{"formula": "YLuNi4Sb2", "sg": "P-6m2, no. 187", "case": "SL with (m, n) = (1, 1)", "xc": "MS-PBEl", "density of states within about 0.4 eV of the Fermi level [states/eV per atom]": 0.601}
{"formula": "VB (vanadium monoboride)", "sg": "Pnma, no. 62", "xc": "PBEsol", "computed band gap [eV]": 0.00, "measured": "VB (Cmcm): band gap 0 eV (metallic, no gap)"}